Calculated properties

With DFT-r2SCAN, we obtain for CsCl-type NpAs a net moment of 2.0 μB per atom. With DFT-PBEsol, we obtain for Co2P2O7 [C2/m] a net moment of 0.5 μB per atom.